First-principles data

Mo3Si4 [I4/mmm], (110) face, slab: large
functional: learned potential, on a structure that it relaxed and DFT didn't
E_ads(C) from an ML potential on its own relaxed geometry without DFT relaxation: 1.96 eV
E_ads(O) from an ML potential on its own relaxed geometry without DFT relaxation: -0.82 eV
MLIP-predicted adsorption energy difference (C minus O) at the MLIP-optimized geometry without DFT reoptimization: 2.77 eV